BiSbAs₂ (space group R3m, #160) was studied in DFT-HSE06, where its calculated band gap with spin-orbit coupling equals 0.00 eV.